tetragonal potassium chromium trifluoride by hybrid DFT (HSE06) => calculated smallest direct gap 3.49 eV
tetragonal BaAgSn3 (I4mm, no. 107) by DFT (PBEsol) => 300 K nanowire resistivity for a square cross section 8 nm on a side 30.0 uOhm cm
tetragonal SnBrF (P4/nmm, no. 129) by G0W0 with spin-orbit coupling => calculated band gap 3.3 eV
triclinic In2(CH3)4(B12H12) (P-1, no. 2) by hybrid DFT (HSE06) => calculated band gap 5.8 eV